Simulation summary

a bilayer of WSSe (Se-W-S from the bottom) on MoSSe (Se-Mo-S from the bottom) in AbA AcA stacking (anion positions in capital letters, lowest plane first, strained to remove the lattice mismatch) was studied in rev-vdW-DF2 (remark: not checked against measurements; sensitive to the choice of valence shells), where its energy relative to AbA BaB stacking equals 72.86 meV per unit cell and its interlayer spacing between the facing atomic planes equals 3.670 Å.
a bilayer of WSSe (Se-W-S from the bottom) on MoSe2 with its upper layer shifted 1/6 of the cell's long diagonal from AbA AcA stacking (sites lettered from the bottom, anions in capitals, strained to a common lattice, AbA BaB is at 1/3) was studied in r2SCAN+rVV10 (remark: not checked against measurements), where its energy relative to AbA BaB stacking equals 44.98 meV per unit cell, its interlayer spacing between the facing atomic planes equals 3.617 Å and its electrostatic potential step (vacuum above minus below) equals -679.8 mV.
Within HSE06-D3(BJ) on r2SCAN+rVV10 geometries, the H-WSTe/WSe2 van der Waals bilayer with AbA CbC stacking (Janus monolayer on top, ordered Te-W-S upward) (anion positions in capital letters, lowest plane first, strained to remove the lattice mismatch) (remark: not checked against measurements; sensitive to the layer spacing, which this method didn't relax) is found to have an energy relative to AbA BaB stacking of 65.70 meV per unit cell.
Within HSE06-D3(BJ) on r2SCAN+rVV10 geometries, a bilayer of H-WSTe (S-W-Te from the bottom) on MoSe2 midway between AbA BaB and AbA CbC stacking (anion positions in capital letters, lowest plane first, strained to remove the lattice mismatch) (remark: not checked against measurements; sensitive to the layer spacing, which this method didn't relax) is found to have an energy relative to AbA BaB stacking of 28.18 meV per unit cell.